Compound	Symmetry	Case	Theory	Remark	Result
CsMgBr3	P63/mmc	neutral Br self-interstitial, supercell size: 30 atoms	hybrid DFT (HSE06)	-	calculated largest spacing between adjacent energy levels near the Fermi level 2.836 eV; calculated electronic gap between occupied and empty levels 1.684 eV; net μ_spin per cell 1 μB; highest spin magnetic moment among all atomic sites 0.378 μB
Hf2PtS4Se2	P3m1	-	r²SCAN+D3(BJ)	-	heat of formation -1.4 eV/atom
fergusonite LuNbO4	C2/c	Ca substitutional on Lu, 1 in every 4 substituted	DFT (r2SCAN)	-	net μ_spin per cell 0.982 μB; highest spin magnetic moment among all atomic sites 0.070 μB
Ga5P2As2Sb	C2	-	hybrid DFT (HSE06)	-	calculated largest spacing between adjacent energy levels near the Fermi level 1.613 eV; calculated electronic gap between occupied and empty levels 1.613 eV
Co2PtTe6	P-31m	(11-20) surface, 6.7 Å film	hybrid DFT (HSE06)	-	calculated VBM–CBM gap 0.0 eV
Ba4Au3Zn	Pmm2	In substituting for Zn, 1 in 4	PET-OMAD-S (machine-learned potential)	-	energy of substitution -0.4 eV
In3AlNP3	Cm	-	DFT (r2SCAN)	-	cell parameter a 6.820 Å; lattice parameter b 3.938 Å; unit-cell parameter c 26.00 Å
Pd2In3	P-3m1	-	r²SCAN+SOC	-	density of states within about 0.4 eV of the Fermi energy 0.262 states/eV per atom
hexagonal BaFeO3	-	Cl substitutional on Fe (site 2 of 2), 1 in every 6 substituted	hybrid DFT (HSE06)	-	density of states within about 0.4 eV of the Fermi energy 0.000 states/eV per atom; net μ_spin per cell 21 μB; highest spin magnetic moment among all atomic sites 4.141 μB
MgScIrPt	P4mm	neutral vacancy on the Ir sublattice, 32-atom supercell, elemental reference states	DFT (r2SCAN)	-	formation energy E_f 1.7 eV
beta-Nb2C	P-31m	-	hybrid DFT (HSE06)	-	density of states within about 0.4 eV of the Fermi energy 0.340 states/eV per atom
Ra2YOsO6	Fm-3m	Se substitutional on O, 1 in every 18 substituted	DFT (PBEsol)	not the ground state	energy of substitution 4.7 eV